First-principles data

crystal; space group; functional; states at the Fermi level [per eV per atom]
Pd8Ni4Y; No. 139; r2SCAN; 0.73
HfTiFeIr; F-43m; r2SCAN; 0.40
Sc3Au11; Immm; r2SCAN; 0.47
Ce2RbS4; No. 62; r2SCAN+rVV10; 1.52
D019 GaMn3; No. 194; r2SCAN; 0.59
Au4Ca3Sb2; No. 12; r2SCAN; 0.23
CuHoAs2; No. 129; r2SCAN; 0.19
Pt4Pd3Fe; No. 12; r2SCAN; 0.85
BiIn2La8; No. 12; r2SCAN; 1.09
Ce2Y2CI5; C2/m; r2SCAN+rVV10; 0.39
Pb6Se5; No. 12; r2SCAN+rVV10; 0.079
BiY2Sb; No. 166; r2SCAN+rVV10; 0.12
MoGe2; No. 180; r2SCAN; 0.070
Ga3Sc; No. 166; r2SCAN; 0.26
Zn2NiCa; No. 63; r2SCAN; 0.54
Ir3Rh3Mg2B4; No. 6; r2SCAN; 0.18
Zn6Cu5Pd; No. 65; r2SCAN; 0.26
Ir2Rh3Nb3; No. 47; r2SCAN; 0.76
delafossite CuEuO2; -; r2SCAN+U; 0.12
Zn3Pt2Ti; No. 12; r2SCAN; 0.29
AlFe6Si5; No. 71; r2SCAN; 0.13
Ni4HfMg3; No. 123; r2SCAN; 0.42
Rh2UB2C; No. 139; r2SCAN; 0.27
Pt5PdNi6; No. 71; r2SCAN; 1.06
Mn23B3C3; No. 160; r2SCAN; 0.59
MnSr3Sb2O9; No. 164; r2SCAN+U; 0.016
LaBaSe2; No. 166; r2SCAN+rVV10; 0.44
Nb12IrAl3; Pmmm; r2SCAN; 0.97
Mo2Nb2Ta3; No. 166; r2SCAN; 0.97
Y5Mg8Cu5; Pmma; r2SCAN; 0.76
Li2PdPtH6; R-3; r2SCAN; 0.11
Al5Ga3Ba2; No. 115; r2SCAN; 0.22